Computed values

formula, symmetry, theory, E_f [eV/atom]
Rb₂InMoF₆, #225, r2SCAN+U, -2.69
RbBiMnTe₃, #11, r2SCAN+rVV10, -0.69
CrVF₅, #15, r2SCAN+U, -2.96
PmTm3S6, P21/m, r2SCAN meta-GGA, -2.42